Calculated properties

When MgCd<sub>2</sub>Ga in Cmcm is calculated with DFT-PBEsol (remark: doubtful: the cell and its end members may not have kept one structure), the E<sub>mix</sub> (ref. Mg<sub>3</sub>Ga and Cd<sub>3</sub>Ga, both Cmcm) is -49.23 meV atom⁻¹.